PBEsol on HSE06 geometries run on Si, complex formed by substitutional S and substitutional Au (S_Si–Au_Si), charge 0, spin 1/2, about Cs symmetry, nucleus: Si with 4 Si at 2.35 to 2.36 Å, 5.86 Å from the atom with the most spin, mean of 2 alike finished: net spin on the atom (in its Voronoi cell) = 0.015 electrons
r2SCAN on HSE06 geometries run on m-HfO₂, complex formed by substitutional La on the Hf site and substitutional In on the Hf site (La_Hf–In_Hf), charge -1, spin 1/2, about C1 symmetry, nucleus: Hf with 7 O at 2.03 to 2.31 Å, 2.16 Å from the atom with the most spin (remark: this charge is never the stable one) finished: net spin on the atom (in its Voronoi cell) = 0.001 electrons